1. VN (vanadium(III) nitride) [I4/mmm, tetragonal]: PBEsol+DMFT maximum long-time d-shell magnetic moment in the paramagnetic phase 0.409 μ_B, maximum short-time (τ = 0) d-shell moment 1.776 μ_B, m*/m_band 1.564
2. TiPt2Al5 [I4/mmm, tetragonal]: PBEsol+DMFT maximum long-time d-shell magnetic moment in the paramagnetic phase 0.117 μ_B, maximum short-time (τ = 0) d-shell moment 1.635 μ_B, m*/m_band 1.073
3. TiMnO4 [P21/c, monoclinic]: PBEsol+DMFT maximum long-time d-shell magnetic moment in the paramagnetic phase 2.936 μ_B, maximum short-time (τ = 0) d-shell moment 3.140 μ_B
4. PtNi4 [I4/m, tetragonal], +1.6% (001) biaxial strain: PBEsol+DMFT maximum long-time d-shell magnetic moment in the paramagnetic phase 0.322 μ_B, maximum short-time (τ = 0) d-shell moment 1.051 μ_B, m*/m_band 2.046
5. HfTiZr2O2 [P1, triclinic]: PBEsol+DMFT maximum long-time d-shell magnetic moment in the paramagnetic phase 0.088 μ_B, maximum short-time (τ = 0) d-shell moment 1.514 μ_B, m*/m_band 1.074
6. Ti3PbO [Cmcm, orthorhombic], constrained to the Zr3PbO lattice: PBEsol+DMFT maximum long-time d-shell magnetic moment in the paramagnetic phase 0.420 μ_B, maximum short-time (τ = 0) d-shell moment 1.691 μ_B, m*/m_band 1.497
7. FeAu [R-3m, rhombohedral]: PBEsol+DMFT maximum long-time d-shell magnetic moment in the paramagnetic phase 2.743 μ_B, maximum short-time (τ = 0) d-shell moment 2.858 μ_B
8. MnNi6Al [P4/mmm]: PBEsol+DMFT maximum long-time d-shell magnetic moment in the paramagnetic phase 3.400 μ_B, maximum short-time (τ = 0) d-shell moment 3.598 μ_B
9. AgNiI4 [C2, monoclinic]: PBEsol+DMFT maximum long-time d-shell magnetic moment in the paramagnetic phase 0.459 μ_B, maximum short-time (τ = 0) d-shell moment 1.053 μ_B, m*/m_band 1.397
10. LaCoZn6 [P4/mmm, tetragonal]: PBEsol+DMFT (remark: not the ground state) maximum long-time d-shell magnetic moment in the paramagnetic phase 0.534 μ_B, maximum short-time (τ = 0) d-shell moment 1.379 μ_B, m*/m_band 1.321
11. Co2Al2Cu3 [I4mm, tetragonal]: PBEsol+DMFT maximum long-time d-shell magnetic moment in the paramagnetic phase 1.141 μ_B, maximum short-time (τ = 0) d-shell moment 1.670 μ_B, m*/m_band 2.888
12. Be4RuGe [F-43m, cubic]: PBEsol+DMFT maximum long-time d-shell magnetic moment in the paramagnetic phase 0.000 μ_B, maximum short-time (τ = 0) d-shell moment 1.314 μ_B, m*/m_band 1.021
13. HfZrRuCo [F-43m, cubic]: PBEsol+DMFT maximum long-time d-shell magnetic moment in the paramagnetic phase 0.645 μ_B, maximum short-time (τ = 0) d-shell moment 1.521 μ_B, m*/m_band 1.892
14. Mn3As [P6322, hexagonal]: PBEsol+DMFT (remark: not the ground state) maximum long-time d-shell magnetic moment in the paramagnetic phase 2.574 μ_B, maximum short-time (τ = 0) d-shell moment 2.999 μ_B
15. NiH3 [R-3c, rhombohedral]: PBEsol+DMFT maximum long-time d-shell magnetic moment in the paramagnetic phase 0.030 μ_B, maximum short-time (τ = 0) d-shell moment 0.958 μ_B, m*/m_band 1.147
16. MnPt7Si2 [I4/mmm, tetragonal], uniaxial strain ∥ [001]: -2%: PBEsol+DMFT maximum long-time d-shell magnetic moment in the paramagnetic phase 4.039 μ_B, maximum short-time (τ = 0) d-shell moment 4.133 μ_B